First-principles data

- MgSc$_2$Hf in P4/mmm, tetragonal: HSE06 density of states within about 0.2 eV of the Fermi level 0.628 states/eV per atom, mean Fermi velocity 3.265 10⁵ m/s
- Ba$_2$SrSnO in P4/mmm, tetragonal: SevenNet-0 (machine-learned potential) energy of formation -1.48 eV per atom
- Cs$_2$PdClBr$_3$ in Amm2, orthorhombic: evGW@r2SCAN computed band gap 4.91 eV
- AsNO in I2$_1$2$_1$2$_1$, orthorhombic: r²SCAN (remark: without LO-TO splitting) top optical phonon 991 cm⁻¹
- CuAu-type In$_{0.5}$Ga$_{0.5}$As, +2% strain applied along the [001] axis: r²SCAN lattice constant a 4.128 Å, lattice constant c 6.036 Å, density 5.398 g/cm³, mean distance to the nearest neighbour 2.524 Å, shortest distance from In to its first shell of neighbours 2.629 Å, longest distance from In to its first shell of neighbours 2.629 Å
- SrPdTe in F-43m: PET-OMat-S (machine-learned potential) volume 27.8 Å³ per atom
- Mg$_6$SnS$_8$ in Fm$\bar{3}$m, cubic: PET-MAD-S 1.6 (machine-learned potential) shear modulus (Hill average) 46.23 GPa, Young's modulus (Hill average) 112.9 GPa, elastic constant C11 125.3 GPa, elastic constant C12 38.40 GPa, elastic constant C44 48.18 GPa, Poisson's ratio (Hill average) 0.221
- Ga$_3$AlAsN$_3$ in Pm, monoclinic: r²SCAN energy of formation -0.45 eV per atom